r²SCAN+rVV10 predicts that tetragonal WSi2(001) on a cubic Lu2Ti2O7(100) substrate (remark: this method failed a lab check: work of separation) has an ideal work of separation of 1.73 J m⁻².
r²SCAN with HSE06 band edges gives TiAl2/AlN(10-10) (remark: this method failed its lab check) an n-type SBH of 2.31 eV and a p-type SBH of 3.30 eV.
r²SCAN+rVV10 gives monolayer PtTe2 on Ti(0001) an energy per unit area to separate the interface into unrelaxed slabs of 2.248 J m⁻², a height of the monolayer above the substrate surface of 2.379 Å, a contact work function of 4.673 eV and a vacuum level with the sheet relative to that without it of 0.003 eV.
r²SCAN+rVV10 with HSE06 band edges gives Pm-3m YZn(110) on F-43m AlSb(110) (remark: this method failed a lab check: a barrier's change between two metals on one substrate) an n-type SBH of 0.83 eV and a p-type SBH of 0.72 eV.